{"compound": "Co6In2CN", "space_group": "Fm-3m", "method": "r²SCAN+rVV10", "remark": "doubtful: the cells may be in different spin or electronic states, so their differences needn't come from the stated change", "alloy formation enthalpy from the Pm-3m parent compounds Co3InN and Co3InC [meV atom⁻¹]": -31.37}